Task: estimate the DFT (r2SCAN) result for the (-212) Y6Mg3O2N2Se6F2 surface (P-1) (remark: on (−212), next to N and Y).
Answer: r²SCAN barrier height ΔE‡ for dissociating adsorbed H2 0.40 eV, Ea(H2(g) dissociative adsorption, r2SCAN) 0.25 eV and ETS for H2 dissociation in r2SCAN 0.25 eV

Q: What does DFT (r2SCAN) give for the (0001) surface of Ru5Os3PdPt (R-3m) (remark: on (0001), next to Pd)?
A: The r²SCAN barrier height ΔE‡ for dissociating adsorbed H2 is 0.04 eV, the r²SCAN co-adsorption energy of adjacent H2 fragments is -1.02 eV and the ETS for H2 dissociation in r2SCAN is -0.22 eV.

Q: What does DFT (r2SCAN) give for the (001) surface of LaMo2Si2C (P4/mmm) (remark: on (001), next to La and Si)?
A: The r²SCAN barrier height ΔE‡ for dissociating adsorbed H2 is 0.06 eV, the ETS for H2 dissociation in r2SCAN is -0.17 eV and the r²SCAN co-adsorption energy of adjacent H2 fragments is -1.14 eV.

Task: estimate the DFT (r2SCAN) result for the (110) LiNiBi surface (F-43m) (remark: on (110), next to Ni).
Answer: r²SCAN barrier height ΔE‡ for dissociating adsorbed H2 0.04 eV, ETS for H2 dissociation in r2SCAN -0.39 eV and r²SCAN co-adsorption energy of adjacent H2 fragments -0.40 eV